Calculated properties

first transition state of the Si-N bond-breaking wet-etch reaction between aqueous H3PO4 and SiF3-N(SiH3)2 (SiN_x cluster model), 2 further explicit waters, etchant at 1 mol/L, associative path; at this point: Si-O forms / B3LYP-D4/C-PCM / silicon–nitrogen separation along the bond to the leaving group: 1.681 Å / absolute value of the imaginary frequency: 127 cm-1 / internuclear distance of the nascent Si–O bond: 2.560 Å / bond angle between the attacking and departing groups: 80 deg
NaCl-type MgO with 8 Zn substituted for Mg per 16 formula units, single SQS, zero stress, space group P1, pseudocubic axes with a ≤ b ≤ c / r²SCAN+rVV10 (remark: not checked against measurements) / cell length a: 4.224 Å / cell length b: 4.225 Å / cell length c: 4.225 Å / unit-cell volume per formula unit (V/Z): 18.85 Å3
clean Cu2O(111) slab, O atom (in C11H19O2; bonded to C, and to Cu of the surface; one of 2 alike) of reacted 2,2,6,6-tetramethyl-3,5-heptanedione (enol) (split into C11H19O2 (on Cu) and H (on O)), surface coverage 0.81 nm⁻² / PBEsol ΔSCF on r²SCAN+rVV10 geometries (remark: not checked against measurements; another termination may be more stable; the surface is metastable, as it has a lower form; includes a rearrangement of the slab; other products may be lower; less sure, as electrons probably drifted into a level that the hole pulls down) / core-level O 1s binding-energy shift (relative to O bonded to C in gaseous Hthd): -0.17 eV
Cl-doped GaN (P63mc, 2.78% of N sites substituted, 1.2×10²¹ cm⁻³), periodic neutral impurities, r2SCAN lattice of the undoped host, spin-orbit coupling neglected / r²SCAN (remark: the same calculation in HSE06 missed its lab check) / electron effective mass from the plasma frequency: 0.642 m_e / unscreened plasma energy ħω_p: 2.29 eV
reaction Al(CH3CH(CH2)CH3)3* → Al(CH3CH(CH2)CH3)2* + CH3CH(CH2)CH3* on Al/Ni-terminated NiAl(110) precovered with 1.8 CH3CH(CH2)CH3 per nm², in-plane cell area 1.64 nm² / harmonic transition-state theory on RPBE//rev-vdW-DF2 (remark: an adsorbed state may be short-lived; may be too fast, as any rise to the separated fragments isn't counted; the reactant is unbound in this method, so this means little) / log10 of the forward rate coefficient in s⁻¹ at 200 °C: 10.3 / log10 of the forward rate coefficient in s⁻¹ at 300 °C: 10.7 / log10 of the forward rate coefficient in s⁻¹ at 400 °C: 10.9
intermediate of the gas-phase protolysis Pt(CH3)2CpI + HI → Pt(CH3)CpI2 + CH4, on the singlet surface, old Pt-C bond retained and new H-C bond formed, other reacting bonds absent / PW6B95-D3(BJ)//ωB97X-D3(BJ) (remark: not checked against measurements) / ΔH(298 K) relative to separated reactants: 94.7 kJ/mol
4H polytype SiC(11-20), adsorbed O coverage 0.9 nm⁻² on the initially clean surface, reaction 1/2 O2(g) → O(surface), surface area of 1.07 nm² per cell / rev-vdW-DF2//r²SCAN+rVV10 (remark: r2SCAN+rVV10 missed its lab check on metals; a rebuilt layer, which a real surface needn't reach; this coverage is unstable against its neighbours, or a lower structure was missed) / cumulative average reaction energy up to this coverage, starting from zero: -2.98 eV
bixbyite In2O3 in Ia-3, beryllium dopant on an indium site, charge 0, spin 1/2, on the In site with 6 O at a mean 2.19 Å, about C1 symmetry, nucleus: In with 6 O at 2.18 to 2.20 Å, 3.7 Å from the atom with the most spin / HSE06 (remark: a lower, rearranged state exists; the isotropic part lacks core polarization) / isotropic part of the ¹¹⁵In hyperfine interaction: -13.4 MHz / anisotropic ¹¹⁵In hyperfine interaction constant b (A∥ = a + 2b): -0.39 MHz
F-terminated monoclinic HfO2(001) (7.6 bridging F/nm²), surface Hf atom (bonded to 4 O and 2 F, and to F of the adsorbate; 1.0 Å below the adsorbate-free surface's top heavy atom) beside intact adsorbed BF3, surface coverage 0.95 nm⁻² / r²SCAN ΔSCF on r²SCAN+rVV10 geometries (remark: its lab check passed, but had no case like this; one of several forms of this termination; the surface is metastable, as it has a lower form; its calibration, in a metal, may not carry over; less sure for a transition metal in a compound) / Hf 4f7/2 binding energy (referenced to the vacuum level of the adsorbate-free surface, calibrated to one measured line): 22.86 eV
α-cristobalite SiO2(101) at 4.9 NH2/nm², etch step (*O)Si(OH)3 + H2O(g) → *OH + Si(OH)4(g) (H2O breaking the last Si-O back bond; once the site has reacted with 2 H2O), simulation cell of 1.63 nm² / transition-state theory on HSE06-D3(BJ)//r²SCAN+rVV10 with a CCSD(T) cluster correction (remark: r2SCAN+rVV10 missed its lab check on barriers; a lower path may exist; the surface is metastable, as it has a lower form) / log10 of the elementary-step rate per free surface site in s⁻¹ from the gas at p = 1 Torr and T = 25 °C: -20.4 / log10 of the elementary-step rate per free surface site in s⁻¹ from the gas at p = 1 Torr and T = 250 °C: -11.3 / log10 of the elementary-step rate per free surface site in s⁻¹ from the gas at p = 1 Torr and T = 600 °C: -6.3 / log10 of the rate constant in s⁻¹ for reaction from the adsorbed state at 25 °C: -17.9 / log10 of the rate constant in s⁻¹ for reaction from the adsorbed state at 250 °C: -4.9 / log10 of the rate constant in s⁻¹ for reaction from the adsorbed state at 600 °C: 2.0
aqueous WO2(OH)-OWO2OH + H2PO4⁻ reaction (W–O cleavage, WO3 cluster model), 3 additional explicit waters, etchant concentration 1 mol/L, via initial coordination of the entering group to the metal / LC-ωPBE-D3(BJ)/SMD//B3LYP-D4 (remark: this method missed its lab check; includes the metal's uptake of water; the metal may hold too few waters; forms with a further bridge, which can be much lower, were left out) / Gibbs free energy of the reactant complex relative to the separated reactants at 25 °C: -61.3 kJ/mol / G_rel of the 1st TS (forming W–O bond, 25 °C, zero at separated reactants): -52.1 kJ/mol / free-energy difference at 25 °C (first intermediate, with the bond intact and a non-water entering group attached to the metal, minus separated reactants): -78.9 kJ/mol / ΔG_TS2 relative to the free reactants (W-O bond forming, T = 25 °C): -60.0 kJ/mol / Gibbs energy of the 2nd intermediate with respect to the infinitely separated reactants at 25 °C (bond retained, new group other than water coordinated to the metal): -76.2 kJ/mol / TS3 free energy vs. free reactants (W-O bond rupture, 25 °C): -37.9 kJ/mol
bond-breaking step (CH3)2NNH2* → N(CH3)2* + NH2* on Ir(111) with a pre-adsorbed (Cp) layer of 1.9 nm⁻², in-plane cell area 1.61 nm² / r²SCAN+rVV10//rev-vdW-DF2 (remark: the same calculation in rev-vdW-DF2 missed its lab check on clean surfaces' barriers; the layer has a lower arrangement that the search missed; the clean surface's cell may differ in width) / change in transition-state energy from the clean surface, with both energies relative to the gas: 0.54 eV
subsurface O migration toward the (111) surface of Pt, oxygen overlayer of 10.6 atoms/nm² (5 per cell), most loosely bound atom migrating from its most stable interstitial site in the top 2.15 Å to its most stable adsorption site, others left adsorbed / RPBE + harmonic transition-state theory on rescaled rev-vdW-DF2 geometries and vibrations (remark: not checked against measurements; the layer reconstructs the surface, and other reconstructions may be lower) / log₁₀(k/s⁻¹) at 200 °C: 3.9 / log₁₀(k/s⁻¹) at 300 °C: 5.5 / log₁₀(k/s⁻¹) at 400 °C: 6.7
aqueous-phase scission of the germanium–silicon bond in Ge(SiH3)(OH)2-SiH3 (a molecular model for SiGe) by HF, extra explicit waters: 6, etchant: 1 M, mechanism: associative / ωB97M-V/SMD//B3LYP-D4 (remark: this method missed its lab check) / Gibbs free energy change from the separated reactants to the product complex at 25 °C: -17.7 kJ/mol
monoclinic ZrO2, nickel dopant on a zirconium site, charge 0, spin 1, about C1 symmetry, nucleus: O with 1 Ni at 2.10 Å and 3 Zr at 2.10 to 2.22 Å, 2.1 Å from the atom with the most spin / DD-PBE0 on HSE06 geometries (remark: a lower, rearranged state exists) / isotropic ¹⁷O hyperfine constant A_iso: -26.6 MHz / uniaxial hyperfine constant b of the oxygen-17 nucleus (A∥ = a + 2b): -6.29 MHz / ¹⁷O nuclear quadrupole coupling e²Qq/h: -1.93 MHz / local spin population from Voronoi analysis: 0.073 electrons
a-InZnO (In:Zn = 2:1), O atom (bonded to 2 In and 1 Zn; to 3 In and 1 Zn without the defect; 1.58 Å from the defect) at interstitial H (charge +1; as a hydroxyl; nearest metals In at 2.5 Å, In at 2.6 Å, Zn at 2.7 Å, In at 2.8 Å and Zn at 2.9 Å) / LAK on r²SCAN geometries (remark: such values missed their lab check; a learned potential made the glass) / ¹⁷O NMR quadrupolar coupling parameter C_Q: -3.03 MHz
zincite (ZnO), palladium dopant on a zinc site, +1 charge state, S = 3/2, near-C3v symmetry / DD-PBE0 on HSE06 geometries / spin population summed over all O atoms: 1.27 electrons / spin population summed over all Pd atoms: 1.69 electrons / spin population summed over all Zn atoms: 0.05 electrons
H3O⁺-assisted Si–O bond scission by HF in the titanium silicate cluster SiF3-OTi(OH)3 in water, extra explicit H2O: 3, etchant: 1 mol/L, preassociated, mechanism: associative / PBE0-D3(BJ)/SMD//B3LYP-D4 (remark: this method missed its lab check; the metal has fewer neighbors than in many solids, so may react far more easily than its film; the metal may hold too few waters; forms with a further bridge, which can be much lower, were left out) / overall free-energy barrier ΔG‡ (25 °C, largest climb from the reactants or any earlier minimum, even an off-pathway one): 41.7 kJ/mol / log10 of the pseudo-first-order Eyring rate constant per bond in s⁻¹ at 25 °C and 1 mol/L preassociated etchant: 5.5
C on O's site with added H near the interface of amorphous Al2O3 on bixbyite In2O3(001), 2.5 Å into the bixbyite In2O3 from interface 1 / HSE06 (remark: one site in one model; the defect moves or rebonds away from this site; an unsure charge correction; the passivant doesn't stay bonded at the defect; includes a wider rearrangement of the stack; its depth differs with its charge; not checked against measurements) / energy change on passivation, with atoms drawn from or returned to molecular H2 and the Fermi energy at the bandgap center of bixbyite-phase In2O3 (negative if energy is released): -2.47 eV
Si vacancy with 2 N in place of 2 C beside it near the interface of nitrided SiO2 on the polar faces of 4H-SiC, nitrided SiO2/4H-SiC interface 1 (Si face, (0001)), 3.2 Å into the 4H-SiC / HISS (remark: one site in one model; a broken-symmetry spin state; the same calculation in HSE06 missed its lab check) / (0/-1) charge transition level above the VBM of 4H-SiC: 1.96 eV
HfZrO4 in Pc, sulfur dopant on an oxygen site, O site, 2 Hf + 1 Zr neighbours at a mean 2.11 Å, net moment 1 μB at charge +1 and 0 μB at charge 0 / HSE06 (remark: one charge is never the lowest (negative U); such values missed their lab check) / PL FWHM (0 K, electron capture, initial charge +1): 0.50 eV
reaction Pt(CH3)2(CO)2* → Pt(CH2)(CH3)(CO)2* + H* on Si-terminated PtSi(011) (axes b < a < c) precovered with 3.8 N(CH3)2 per nm², in-plane cell area 1.58 nm² / RPBE//rev-vdW-DF2 (remark: the reactant is unbound in this method, so this means little) / intrinsic activation energy of the surface step, from the adsorbed reactant: 1.16 eV
an O vacancy near the interface of SiO2 on Si0.5Ge0.5(001) strained to Si, 0.9 Å into the Si0.5Ge0.5 from interface 1, total charge 0, reaction: Si-Si + HCl → Si-Cl + H-Si / r²SCAN (remark: one path at one site in one model; not checked against measurements) / relative energy of the initial state (zero: separated neutral site and HCl gas molecule): 0.58 eV / transition-state energy, ETS, with the bare neutral site and HCl in the gas phase as the energy zero: 1.09 eV / final-state energy, EFS, with the bare neutral site and HCl in the gas phase as the energy zero: -0.74 eV
Si–F bond cleavage in Si(OH)3-F by OH⁻ in aqueous solution, no added explicit water, 1 mol L⁻¹ etchant, associative reaction path / ωB97M-V/C-PCM//B3LYP-D4 (remark: this method missed its lab check; with so few waters the separated reactants lie too high, so the etchant seems too reactive) / Gibbs free energy of the reactant complex relative to the separated reactants at 25 °C: -88.1 kJ/mol / Gibbs free energy of the first transition state (Si-O bond formation and H transfer) relative to the separated reactants at 25 °C: -35.5 kJ/mol / free energy ΔG of the reaction intermediate referenced to infinitely separated reactants (adduct, 25 °C): -96.1 kJ/mol / Gibbs energy of the Si–F cleavage transition state (TS2) at 25 °C measured from the reactants at infinite separation: -79.1 kJ/mol / Gibbs free energy change from the separated reactants to the product complex at 25 °C: -94.1 kJ/mol